When neutral Ru on the Nb site in NbRuGe (#187) (36-atom simulation cell) is calculated with HSE06 hybrid DFT, the N(E) within ~0.4 eV of EF is 0.378 states/eV per atom.